Simulation summary

With PBEsol, we obtain for zirconium diselenide (P21/m) a frequency of the lowest Γ-point optical mode (negative values denote imaginary frequencies) of 78.33 cm^-1, an orientation-averaged phonon thermal conductivity at 300 K of 5.426 W m-1 K-1 and a mean κ_lat of the monoisotopic crystal at T = 300 K of 5.534 W m-1 K-1.